Compound & Space group & System & Theory & Remark & ⁶⁹Ga isotropic hyperfine coupling [MHz] & Dipolar hyperfine coupling T(⁶⁹Ga) (A∥ = A_iso + 2T) [MHz] \\
\hline
wurtzite GaN & P6_3mc, hexagonal & gallium-site osmium (Os_Ga), charge +3, spin 1, about C3v symmetry, nucleus: Ga with 4 N at 1.91 to 2.07 Å, 3.27 Å from the atom with the most spin, mean of 6 alike & DD-PBE0 on HSE06 geometries & the isotropic part lacks core polarization & 16.6 & 3.76 \\
β-Ga2O3 & C2/m, monoclinic & beryllium–aluminum complex (Be_Ga–Al_Ga), charge +1, spin 1, on the Ga site with 4 O at a mean 1.84 Å and the Ga site with 6 O at a mean 2.00 Å, about C1 symmetry, nucleus: Ga with 4 O at 1.81 to 1.93 Å, 3.37 Å from the atom with the most spin & r²SCAN on HSE06 geometries & the isotropic part lacks core polarization; in a test radical the isotropic part was over 25% off the all-electron value & -33.7 & -0.63 \\
zinc-blende GaAs & F-43m & Ga on As's site next to Zn on Ga's site, charge 0, spin 1/2, about Cs symmetry, nucleus: Ga with 3 Ga at 2.40 to 2.50 Å, part of the defect and with the most spin & DD-PBE0 on HSE06 geometries & probably depends on the cell's size; the isotropic part lacks core polarization & -79.5 & 68.9 \\
alpha-Al2O3 & - & zirconium–gallium complex (Zr_Al–Ga_Al), charge 0, spin 1/2, about C1 symmetry, nucleus: Ga with 6 O at 1.89 to 2.08 Å, part of the defect, 2.85 Å from the atom with the most spin & DD-PBE0 on HSE06 geometries & this charge is never the stable one; the isotropic part lacks core polarization & -8.66 & 0.84 \\